Simulation summary

r²SCAN+rVV10 with HSE06 band edges predicts that Sr on Ag's site in Ag2CdSnSe2S2 (Fmm2) has a transition level above valence band (+1/0) of 0.89 eV and a transition level below conduction band (+1/0) of 0.02 eV.

r2SCAN meta-GGA gives the (010) surface of Zr5Ga (Cmmm) (ending in 2 Zr over ZrGa) an outer atoms move out from slab middle (Zr) of -0.10 Å.

r²SCAN+rVV10 with HSE06 band edges predicts that As on the In site (AsIn) in InAsSe3 (C2/m, monoclinic) (defect formation energy minimized over growth conditions) (remark: further charges may be stable) has a formation energy with Fermi level at valence band top (charge +2) of 0.52 eV, a formation energy with Fermi level at valence band top (charge +1) of 0.13 eV and a formation energy with Fermi level at valence band top (charge 0) of 0.01 eV.

HSE06 hybrid DFT gives a (0 0 1)-oriented surface of Rb4Fe2S5 (P-1, triclinic) (S termination above Rb, from the bulk band edges) an ionization energy of 4.43 eV.

r²SCAN+rVV10 predicts that Ba7B4S13 (C2/c) has a formation energy of -1.76 eV/atom.

DD-RSH-CAM predicts that Sn on Bi's site in LuBiO3 (Pnma) has a transition level above valence band (+1/-1) of 2.58 eV and a transition level below conduction band (+1/-1) of 1.91 eV.

HSE06 hybrid DFT gives a (2 1 0)-oriented surface of AgZnF3 (Pm-3m, cubic) (ZnF2 termination above AgF, from the bulk band edges) an electron affinity of 4.31 eV.

r2SCAN meta-GGA gives the (10-2) surface of Magnéli phase V5O9 (P-1) (ending in half a plane of O over 2 O and O) an outer atoms move out from slab middle (O) of -0.01 Å.

r²SCAN+rVV10 with HSE06 band edges predicts that a Bi-site vacancy (VBi) in SrMg2Bi2 (P-3m1, trigonal) has a unpaired electrons (charge +1) of 0.00 and a unpaired electrons (charge 0) of 1.

r²SCAN on a learned potential's paths gives La diffusion via vacancies in La5Nb2O12 (C2/m, monoclinic) (ion charge: 3, path: the easiest) a migration barrier of 2.54 eV.

Experimentally, SiC (phase not stated) has an ionisation energy of 6.46 eV (p-type; sum of electron affinity and band gap). r2SCAN meta-GGA predicts that a (10-10)-oriented surface of 4H-silicon carbide (SiC termination above Si2C2, from the bulk band edges) has an ionization energy of 5.88 eV.

r2SCAN meta-GGA predicts that a neutral Y-site vacancy (VY) in Y3Ni4B4C3 (I4/mmm, tetragonal) (under Y-rich growth conditions, 2a site at x = 0, y = 0, z = 0) has a formation energy of 4.63 eV.